First-principles data

According to r2SCAN meta-GGA, the (001) surface of Mo (Pm-3n) (3.1 Å film) has a surface energy per unit area of 2.98 J/m². In the lab, Mo (phase not stated) shows a mean surface energy of 2.63 J/m² (at melting point, in vacuum, zero creep).